DFT (r2SCAN) run on sigma-5 (310)[001] symmetric tilt grain boundary in fcc Cu with Si impurity, solute coverage of one atom per 0.81 nm² (remark: not checked against measurements) finished: segregation energy to the free surface, referenced to a substitutional solute in bulk Cu, without solute migration to another surface site after cleavage (negative favours segregation) = -0.36 eV